Simulation summary

rev-vdW-DF2 run on reaction (CH3)2NNH2* → N(CH3)2* + NH2* on Rh(111) precovered with 1.9 acac per nm², 1.57 nm² cell, acac: acetylacetonate (remark: this method missed its lab check on clean surfaces' barriers; the clean surface's cell may differ in width) finished: TS energy shift, covered minus clean surface, gas-referenced = 0.15 eV